DFT results

| formula | space group | case | theory | remark | result |
|---|---|---|---|---|---|
| Zr$_4$MoIr$_3$ | I4/mmm, tetragonal | neutral antisite Ir on the Zr sublattice, 32-atom cell | DFT (PBEsol) | - | N(E) within ~0.4 eV of E$_F$ 0.596 states/eV per atom |
| HfCoSi | Pnma | Sc substituting for Hf, 1 in 8 | DFT (PBEsol) | - | N(E) within ~0.4 eV of E$_F$ 0.681 states/eV per atom |
| ScZrP$_2$ | R-3m, rhombohedral | - | HSE06 hybrid DFT | - | N(E) within ~0.4 eV of E$_F$ 0.289 states/eV per atom |
| B2 PdAl | Pm-3m, cubic | Sn incorporated on the Pd sublattice, 6.25% Sn | HISS | - | N(E) within ~0.4 eV of E$_F$ 0.221 states/eV per atom |
| In$_2$Ga$_2$STe$_5$ | Cm, monoclinic | - | DFT (PBEsol) | - | N(E) within ~0.4 eV of E$_F$ 0.103 states/eV per atom |
| Hf$_3$Ta$_2$S$_5$Se$_5$ | P3m1, trigonal | I incorporated on the S sublattice (site 1 of 5), 1 in 15 | r2SCAN meta-GGA | - | N(E) within ~0.4 eV of E$_F$ 0.308 states/eV per atom |
| T′-La438 | - | Ag incorporated on the Ni sublattice (site 1 of 2), 1 in 6 | r2SCAN meta-GGA | doubtful: two programs disagree under PBEsol | N(E) within ~0.4 eV of E$_F$ 0.090 states/eV per atom; spin polarization near E$_F$ -15.56 %; total magnetization of the cell 2.996 Bohr magnetons |
| BaNi$_2$SnSb | P4/nmm, tetragonal | Mg incorporated on the Sn sublattice, 25% Mg | r2SCAN meta-GGA | - | N(E) within ~0.4 eV of E$_F$ 0.737 states/eV per atom |